| Crystal | Functional | Remark | Result |
|---|---|---|---|
| SiH3N(C(CH3)(NCH3))(CH3) adsorbed on Ru(10-15) | rev-vdW-DF2 | - | N–Si bond length in the adsorbate 1.87 angstrom; max. Si-H bond length (adsorbate) 1.83 angstrom |
| SiH2N(C(CH3)(NCH3))(CH3) adsorbed on Ru/Si-terminated CsCl-type RuSi(110) | rev-vdW-DF2 | - | N–Si bond length in the adsorbate 1.86 angstrom; max. Si-H bond length (adsorbate) 1.73 angstrom |
| SiI3N(C(CH3)(NCH3))(CH3)* on CoSi(100) (Co/Si termination) | rev-vdW-DF2 | a lower, chelated state may have been missed; some starts fell apart, so it may be short-lived | N–Si bond length in the adsorbate 1.74 angstrom; max. Si-I bond length (adsorbate) 2.60 angstrom |
| SiH2N(C(CH3)(NCH(CH3)2))(CH(CH3)2) adsorbed on Ni-terminated δ-Ni2Si(100) (axes b < a < c) | rev-vdW-DF2 | - | N–Si bond length in the adsorbate 1.82 angstrom; max. Si-H bond length (adsorbate) 1.75 angstrom |
| SiI2N(C(CH3)(NCH3))(CH3) adsorbed on Sc/Si-terminated ScSi(010) (axes c < a < b) | rev-vdW-DF2 | the program warned about an electronic state; some starts fell apart, so it may be short-lived | N–Si bond length in the adsorbate 1.81 angstrom; max. Si-I bond length (adsorbate) 2.91 angstrom |